Computed values

formula & space group & case & method & remark & result \\
\hline
the reaction CH3OH* → CH2OH* + H* on Ru(0001) precovered with 1.9 (Cp) per nm² & - & 1.59 nm² cell & r2SCAN+rVV10//rev-vdW-DF2 & not checked against measurements & reaction energy (each species adsorbed separately) -0.28 eV \\
pristine (010) facet of β-phase Ga$_2$O$_3$ & - & C atom (in C6H16NSi; bonded to H, N and 2 C; C-N 1.51 Å, C-C 1.52 to 1.53 Å) of reacted SiH3(NiPr2) (split into C6H16NSi (on Ga and O) and H (on Ga)), coverage 0.73 per nm² & PBEsol ΔSCF on r2SCAN+rVV10 geometries & its lab check passed, but had no case like this; the surface is metastable, as it has a lower form; other products may be lower & core-level C 1s binding energy (from the vacuum level of the adsorbate-free surface, calibrated to one measured line) 291.37 eV \\
HfO$_2$(-111) (monoclinic, fluorinated, F coverage 18.3 nm⁻²) & - & Al atom (bonded to 3 Cl, and to F of the surface) of intact adsorbed AlCl3, coverage 0.76 per nm² & PBEsol ΔSCF on r2SCAN+rVV10 geometries & not checked against measurements; the surface is metastable, as it has a lower form; a bond of the surface opens & core-level Al 2p3/2 binding-energy shift (relative to Al bonded to 3 Cl in gaseous AlCl3) -0.60 eV \\
gas-phase ligand-exchange reaction WH(O)₂Cl + AlH₃ → WH₂(O)₂ + AlH₂Cl & - & - & transition-state theory with Eckart tunneling on ωB97M-V//ωB97X-D3(BJ) & not checked against measurements; in ωB97M-V at 300 °C it's limited by collisions, so only an upper bound; overstated, as the saddle lies below the reactants; the pair may be trapped as a complex & log10 of the reaction probability per collision (100 °C, high-pressure limit) 0.0; log10 of the reaction probability per collision (200 °C, high-pressure limit) 0.0; log10 of the reaction probability per collision (300 °C, high-pressure limit) 0.0; log10 of the reaction probability per collision (400 °C, high-pressure limit) 0.0 \\
a-InGaZnO (In:Ga:Zn = 1:3:2) & - & O atom (bonded to 1 In and 2 Ga; 3.02 Å from the defect) at an O vacancy (charge 0; the missing O was bonded to 2 In and 2 Zn; nearest metals Zn at 1.4 Å, In at 1.8 Å, Zn at 2.3 Å, In at 3.1 Å and Zn at 3.2 Å) & LAK on r2SCAN geometries & such values missed their lab check; a learned potential made the glass & quadrupole coupling C_Q of ¹⁷O 5.38 MHz \\
zincblende zinc sulfide & F-43m & Co$_{Zn}$, with the pure elements as reservoirs & rev-vdW-DF2 with HSE06 band edges & not checked against measurements & formation energy with Fermi level in mid gap 1.54 eV; most stable charge with Fermi level in mid gap 0.00 e \\
wurtzite AlN with Mg on 16.7% of the cation sites and Hf on 16.7% of the cation sites & - & (0001) film at -2% biaxial strain, one quasi-random Al32Mg8Hf8N48 cell, lowest unconstrained path found for polarization reversal in 48 formula units & DFT-r2SCAN & not checked against measurements & switching barrier 65.1 meV per formula unit \\
β-Si$_3$N$_4$(0001) with no adsorbed species & - & band of the C-H stretch of CH3 bonded to N (the higher in wavenumber of 2 such; one mode per cell) at the reacting site after the step SiMe3(NMe2) → SiMe3* + NMe2*, 1.5 nm² cell & DFT-PBEsol & not checked against measurements; the product may have lower forms & infrared intensity (per cell, field normal to the surface) 0.1 km/mol \\
gas-phase dissociative ionization e⁻ + HiPr-fmd → CH3CHNCHNHCH(CH3)2⁺ + CH3 + 2 e⁻ & - & parent molecule: N,N'-diisopropylformamidine & CCSD(T)//ωB97X-D3(BJ) & - & thermochemical threshold energy at 0 K 8.82 eV \\
amorphous In-Ga-Zn oxide (In:Ga:Zn = 2:3:1) & - & In atom (bonded to 5 O; 3.32 Å from the defect) at interstitial H (charge -1; as H on metal; nearest metals Ga at 1.9 Å, In at 1.9 Å, Ga at 3.0 Å, Ga at 3.2 Å and Ga at 3.3 Å) & DFT-r2SCAN & not checked against measurements; a learned potential made the glass; usually not the lowest form at this charge; without the cell's charged background, about 0.2 eV higher per unit of positive charge; with the core hole its sign may differ & initial-state In 1s binding-energy shift (relative to its element's mean in the defect-free film) -0.14 eV; initial-state In 1s binding-energy shift (relative to the same atom without the defect) -0.03 eV \\
HfZrO4 & Pc & Al on Hf's site next to F on O's site, polar orthorhombic phase, Hf and Zr in alternate (001) planes, charge +1, spin 1/2, on the O site with 2 Hf and 1 Zr at a mean 2.11 Å, about C1 symmetry, nucleus: Hf with 7 O at 2.01 to 2.46 Å, 2.46 Å from the atom with the most spin & PBEsol on HSE06 geometries & a lower, rearranged state exists & net spin on the atom (in its Voronoi cell) -0.007 electrons \\
rutile tin dioxide & - & Os$_{Sn}$, charge +1, spin 3/2, about D2h symmetry, nucleus: O with 3 Sn at 2.05 to 2.08 Å, 3.79 Å from the atom with the most spin, mean of 4 alike & PBEsol on HSE06 geometries & - & isotropic ¹⁷O hyperfine coupling a -4.41 MHz; axial ¹⁷O hyperfine coupling b (A∥ = a + 2b) -0.69 MHz; quadrupole coupling eQVzz/h of ¹⁷O 6.64 MHz; net spin on the atom (in its Voronoi cell) 0.019 electrons \\